Simulation summary

* RbMgRhF6 in Imma: DFT (r2SCAN) Bader volume averaged over Rb sites 29.4 Å3, Bader volume averaged over Mg sites 4.4 Å3, Bader volume averaged over Rh sites 12.1 Å3, Bader volume averaged over F sites 14.7 Å3
* Zr-V-Al compound ZrVAl in No. 74: DFT (r2SCAN) Bader volume averaged over Zr sites 17.4 Å3, Bader volume averaged over V sites 16.7 Å3, Bader volume averaged over Al sites 19.5 Å3
* GeSi in No. 12: DFT (r2SCAN) Bader volume averaged over Ge sites 23.9 Å3, Bader volume averaged over Si sites 20.0 Å3
* CaYPtCu in F-43m: DFT (r2SCAN) Bader volume averaged over Ca sites 12.9 Å3, Bader volume averaged over Y sites 15.8 Å3, Bader volume averaged over Pt sites 32.0 Å3, Bader volume averaged over Cu sites 22.6 Å3
* La5GdN6 (lanthanum gadolinium nitride) in No. 1: DFT (r2SCAN) Bader volume averaged over La sites 20.0 Å3, Bader volume averaged over Gd sites 16.4 Å3, Bader volume averaged over N sites 17.0 Å3
* LiBaIn in I4/mmm: DFT (r2SCAN) Bader volume averaged over Li sites 4.5 Å3, Bader volume averaged over Ba sites 36.2 Å3, Bader volume averaged over In sites 60.1 Å3
* lithium dysprosium tetraphosphate (LiDyP4O12) in No. 15: DFT (r2SCAN) Bader volume averaged over Li sites 3.1 Å3, Bader volume averaged over Dy sites 13.2 Å3, Bader volume averaged over P sites 2.8 Å3, Bader volume averaged over O sites 15.9 Å3
* Ca3Pt4Ge4 in Immm: DFT (r2SCAN) Bader volume averaged over Ca sites 12.7 Å3, Bader volume averaged over Pt sites 23.3 Å3, Bader volume averaged over Ge sites 18.8 Å3
* La8CoNi2Ir in P2/m: DFT (r2SCAN) Bader volume averaged over La sites 30.4 Å3, Bader volume averaged over Co sites 28.0 Å3, Bader volume averaged over Ni sites 31.0 Å3, Bader volume averaged over Ir sites 37.9 Å3
* Sr3WN3 (strontium tungsten nitride) in No. 176: DFT (r2SCAN) Bader volume averaged over Sr sites 20.2 Å3, Bader volume averaged over W sites 22.0 Å3, Bader volume averaged over N sites 18.8 Å3
* GaAl3O6 in P-1: DFT (r2SCAN) Bader volume averaged over Ga sites 8.2 Å3, Bader volume averaged over Al sites 3.3 Å3, Bader volume averaged over O sites 13.0 Å3
* Rb2Ni(SO4)2·6H2O in P21/c: r2SCAN+U Bader volume averaged over Rb sites 26.9 Å3, Bader volume averaged over Ni sites 9.0 Å3, Bader volume averaged over H sites 1.7 Å3, Bader volume averaged over S sites 3.6 Å3, Bader volume averaged over O sites 17.3 Å3
* Ce2AcCuN4 in Cmcm: DFT (r2SCAN) Bader volume averaged over Ce sites 16.4 Å3, Bader volume averaged over Cu sites 11.2 Å3, Bader volume averaged over Ac sites 22.4 Å3, Bader volume averaged over N sites 14.3 Å3
* Cr5Ir6Si (chromium iridium silicide) in No. 71: DFT (r2SCAN) Bader volume averaged over Cr sites 9.4 Å3, Bader volume averaged over Ir sites 17.8 Å3, Bader volume averaged over Si sites 8.2 Å3
* Ni-Ga compound Ni3Ga7 in No. 229: DFT (r2SCAN) Bader volume averaged over Ni sites 13.6 Å3, Bader volume averaged over Ga sites 15.1 Å3
* MnPa2MoO8 in I-4m2: r2SCAN+U Bader volume averaged over Mn sites 9.7 Å3, Bader volume averaged over Pa sites 14.7 Å3, Bader volume averaged over Mo sites 11.0 Å3, Bader volume averaged over O sites 11.5 Å3
* Mg4PdSb in C2/c: DFT (r2SCAN) Bader volume averaged over Mg sites 9.1 Å3, Bader volume averaged over Pd sites 41.9 Å3, Bader volume averaged over Sb sites 56.0 Å3
* La7GeP5 in Cmcm: r2SCAN+rVV10 Bader volume averaged over La sites 24.6 Å3, Bader volume averaged over Ge sites 41.1 Å3, Bader volume averaged over P sites 32.6 Å3
* Ni-Zn-Al compound Ni14ZnAl in No. 38: DFT (r2SCAN) Bader volume averaged over Ni sites 11.2 Å3, Bader volume averaged over Zn sites 11.2 Å3, Bader volume averaged over Al sites 5.0 Å3
* Sc-Zr-Cu compound ScZrCu10 in No. 47: DFT (r2SCAN) Bader volume averaged over Sc sites 11.7 Å3, Bader volume averaged over Zr sites 15.1 Å3, Bader volume averaged over Cu sites 13.7 Å3
* Nb-W-Pt compound Nb6WPt in No. 139: DFT (r2SCAN) Bader volume averaged over Nb sites 16.1 Å3, Bader volume averaged over W sites 19.9 Å3, Bader volume averaged over Pt sites 22.0 Å3
* Pt-Ag-Au compound Pt2AgAu in No. 99: DFT (r2SCAN) Bader volume averaged over Pt sites 16.4 Å3, Bader volume averaged over Ag sites 15.0 Å3, Bader volume averaged over Au sites 17.2 Å3
* Sm2NiSnO6 in P21/c: r2SCAN+U Bader volume averaged over Sm sites 14.9 Å3, Bader volume averaged over Ni sites 8.8 Å3, Bader volume averaged over Sn sites 9.5 Å3, Bader volume averaged over O sites 12.5 Å3
* CaVO3 (calcium vanadium oxide) in No. 2: r2SCAN+U Bader volume averaged over Ca sites 11.6 Å3, Bader volume averaged over V sites 7.1 Å3, Bader volume averaged over O sites 13.6 Å3
* Y2Zr3Ge4 (yttrium zirconium germanide) in No. 14: DFT (r2SCAN) Bader volume averaged over Y sites 16.4 Å3, Bader volume averaged over Zr sites 16.4 Å3, Bader volume averaged over Ge sites 26.7 Å3
* BaTaS3 (barium tantalum sulfide) in No. 194: DFT (r2SCAN) Bader volume averaged over Ba sites 26.7 Å3, Bader volume averaged over Ta sites 12.1 Å3, Bader volume averaged over S sites 26.5 Å3
* Rb3Y2ScTe6 (rubidium yttrium scandium telluride) in No. 12: r2SCAN+rVV10 Bader volume averaged over Rb sites 29.5 Å3, Bader volume averaged over Y sites 16.6 Å3, Bader volume averaged over Sc sites 12.3 Å3, Bader volume averaged over Te sites 49.2 Å3
* Ni2Au2In in Imma: DFT (r2SCAN) Bader volume averaged over Ni sites 11.6 Å3, Bader volume averaged over Au sites 19.7 Å3, Bader volume averaged over In sites 15.8 Å3
* Sr2MgSnS5 (strontium magnesium tin sulfide) in No. 36: DFT (r2SCAN) Bader volume averaged over Sr sites 18.8 Å3, Bader volume averaged over Mg sites 6.2 Å3, Bader volume averaged over Sn sites 17.4 Å3, Bader volume averaged over S sites 31.1 Å3
* CrTaSe5 in P21/m: r2SCAN+rVV10 Bader volume averaged over Cr sites 10.4 Å3, Bader volume averaged over Ta sites 12.9 Å3, Bader volume averaged over Se sites 25.5 Å3
* Y2GeCl8 in No. 12: r2SCAN+rVV10 Bader volume averaged over Y sites 14.0 Å3, Bader volume averaged over Ge sites 16.3 Å3, Bader volume averaged over Cl sites 28.5 Å3
* La-Ga-Al compound LaGaAl2 in No. 40: DFT (r2SCAN) Bader volume averaged over La sites 24.0 Å3, Bader volume averaged over Ga sites 23.5 Å3, Bader volume averaged over Al sites 20.6 Å3